(110) cubic ordered RuGe0.5Si0.5 surface [#225], 4.2 Å film / PBEsol+DMFT / largest lasting moment of a d shell in the paramagnet 0.178 μB / largest instantaneous moment of a d shell 1.483 μB / mass enhancement of the quasiparticles 1.206
trigonal Ta2W2Mo3P7 (tantalum tungsten molybdenum phosphide) [#156], neutral molybdenum-on-phosphorus antisite defect (Mo_P) (site 4 of 7), 56-atom cell, from the pure elements / PET-OMat-S (machine-learned potential) / formation energy 4.68 eV
tetragonal Ta-Mo compound TaMo2 [#123], neutral molybdenum vacancy (V_Mo) (next to 10 Mo and 4 Ta), 24-atom cell, Ta-rich / GGA-PBEsol / formation energy 3.47 eV
triclinic Cu4P4As3N5 [#1] / GGA-PBEsol (remark: doubtful: the gap is so narrow that the bands may be inverted) / electron effective mass 0.32 electron masses
orthorhombic ordered AlAs0.6Sb0.4 [#44] / PBEsol+D3 / theoretical band gap 0.69 eV
Ni3CoPt2 [Pm] / HSE (remark: doubtful: it includes the strain energy of another functional's geometry) / formation energy -0.32 eV per atom
BaSrSe2O8 [R-3] / GGA-PBEsol / bulk modulus 44 GPa
2H-YCuO2, substitutional scandium on the yttrium site (Sc_Y), 1 in 8 / SOGGA / theoretical widest gap near the Fermi level 2.559 eV / theoretical gap between filled and empty levels 2.559 eV; vs experiment: undoped YCuO2 (phase not stated): optical gap 3.5 eV
Nb3ReSe8 [Cm], sheet, 2 layers / rVV10 / density of states within about 0.2 eV of the Fermi level 0.474 states/eV per atom / spin polarisation near the Fermi level -0.01 % / largest spin moment on one atom 0.377 μB
tetragonal Ca-Ir-Sn compound Ca2IrSn8 [#123], substitutional strontium on the calcium site (Sr_Ca), 1 in 8 / r²SCAN / lattice constant a 4.704 Å / lattice constant c 12.57 Å / mean distance from the doped site to its 13 nearest neighbours 3.417 Å / change in volume per atom 0.541 %
orthorhombic BeZnSe2 (beryllium zinc selenide) [#26] / GGA-PBEsol / bulk modulus 72 GPa
Ba3GaO5 [I4/mcm], F substituting for O (14-fold site), 1 in 20 / r²SCAN+D3(BJ) / density of states within about 0.4 eV of the Fermi level 0.947 states/eV per atom
trigonal Ru-Ir-Pd compound RuIrPd [#156] / PET-OMAD-S (machine-learned potential) / bulk modulus 280 GPa
KNa2P [Pmmn] / r²SCAN+D3(BJ) / formation energy -0.44 eV per atom
tetragonal ordered In0.25Ga0.75N [#121], neutral nitrogen vacancy (V_N), 32-atom cell, from the pure elements / r²SCAN / formation energy 3.16 eV
WSTe, substitutional iodine on the sulfur site (I_S) in a sheet, 1 in 12 / GGA-PBEsol (remark: doubtful) / work function 3.78 eV